Calculated properties

Calculations on tetragonal AgBS2 (I-42d) with HSE06 hybrid DFT yield a volume of 16.1 Å³ per atom. With DD-PBE0, we obtain for trigonal Ga2InP3 (P3m1) (+1.6% biaxial strain parallel to (0001)) a calculated band gap of 1.37 eV. With r2SCAN meta-GGA, we obtain for orthorhombic Al3PtRhRu (Amm2) (under biaxial strain of +3% in the (001) plane, other dimensions fixed) (remark: without LO-TO splitting) a highest zone-center phonon frequency of 327 cm⁻¹. With r2SCAN meta-GGA, we obtain for tetragonal Gd3RhZn2 (P4/mmm) a bulk modulus of 73 GPa. Calculations on orthorhombic NiSi2Y2Zn (Pmm2) with OFR2 (remark: doubtful: it includes the strain energy of another functional's geometry) yield a formation energy of -0.77 eV per atom. Calculations on ScZrPd4Ga2 (P-6m2) with HSEsol yield a calculated band gap of 0.00 eV. Calculations on trigonal C6HfNb3Si2 (P3m1) with MACE-MPA-0 (machine-learned potential) yield a shear modulus (Hill average) of 40.72 GPa, a Young's modulus (Hill average) of 111.2 GPa, an elastic constant C11 of 219.1 GPa, an elastic constant C12 of 118.1 GPa, an elastic constant C13 of 103.4 GPa and an elastic constant C33 of 163.5 GPa. With HSE12, we obtain for monoclinic CGeSi6Sn4 (C2) (remark: doubtful) a calculated band gap of 0.34 eV. With PET-OMat-S (machine-learned potential), we obtain for rhombohedral GeSc2Te (R3m) a volume of 23.8 Å³ per atom. Calculations on hcp Hf (P63/mmc) (+1% biaxial strain in the (10-10) plane, other dimensions held) with r2SCAN meta-GGA yield a mean distance to the nearest neighbour of 3.149 Å, a shortest distance from Hf to its first shell of neighbours of 3.149 Å and a longest distance from Hf to its first shell of neighbours of 3.231 Å. Calculations on tetragonal Au2RhSc (P4/mmm) (-1.5% strain applied along the [110] axis) with HSE06 hybrid DFT (remark: without LO-TO splitting) yield a highest zone-center phonon frequency of 222 cm⁻¹. With GGA-PBEsol, we obtain for rhombohedral Ag3AuS2 (R-3m) a formation energy of 0.01 eV per atom.